Computed values

Calculations on the (11-20) surface of ZrAuIn (P63mc) (9.1 Å film) with HSE (remark: doubtful: it includes the strain energy of another functional's geometry) yield a surface energy γ of 1.6 J m⁻².
Calculations on a (100)-oriented Be1 C1 N2 surface (I-4m2) (film 5.9 angstroms in thickness) with r²SCAN yield a surface energy γ of 0.5 J m⁻².
Calculations on a (100)-oriented Au1 Pd1 Sn2 Sr1 surface (P4/nmm) (film 7.0 angstroms in thickness) with r²SCAN yield a surface energy γ of 0.8 J m⁻².
With BEEF-vdW, we obtain for a (110)-oriented Rh1 Ta2 Zr2 surface (I4/mmm) (film 9.4 angstroms in thickness) (remark: doubtful: it includes the strain energy of another functional's geometry) a surface energy γ of 2.1 J m⁻².
Calculations on a (100)-oriented Ru1 Si1 Ti1 surface (Pnma) (film 6.0 angstroms in thickness) with HISS (remark: doubtful: it includes the strain energy of another functional's geometry) yield a surface energy γ of 3.0 J m⁻².
With LDA, we obtain for a (11-20)-oriented Mo1 N4 Nb2 Zr1 surface (P3m1) (film 7.5 angstroms in thickness) (remark: doubtful: it includes the strain energy of another functional's geometry) a surface energy γ of 2.7 J m⁻².
With r²SCAN, we obtain for a (110)-oriented Cu1 Hf1 Pd1 Ti1 surface (P4mm) (film 4.5 angstroms in thickness) a surface energy γ of 1.8 J m⁻².
Calculations on a (010)-oriented O6 Ta2 V1 surface (C2/m) (film 3.7 angstroms in thickness) with GGA-PBEsol yield a surface energy γ of 0.8 J m⁻².
Calculations on a (11-20)-oriented Bi1 In1 Te2 surface (R3m) (film 11.0 angstroms in thickness) with LDA (remark: doubtful: it includes the strain energy of another functional's geometry) yield a surface energy γ of 0.4 J m⁻².
Calculations on a (10-10)-oriented H6 Hf1 K2 surface (P-62m) (film 10.9 angstroms in thickness) with revTPSS (remark: doubtful: it includes the strain energy of another functional's geometry) yield a surface energy γ of 0.4 J m⁻².
Calculations on a (110)-oriented orthorhombic PdSn surface (film 5.0 angstroms in thickness) with HSE (remark: doubtful: it includes the strain energy of another functional's geometry) yield a surface energy γ of 1.0 J m⁻².
With rVV10, we obtain for a (110)-oriented Ag1 Pd2 V1 surface (P4/mmm) (film 9.8 angstroms in thickness) (remark: doubtful: it includes the strain energy of another functional's geometry) a surface energy γ of 1.7 J m⁻².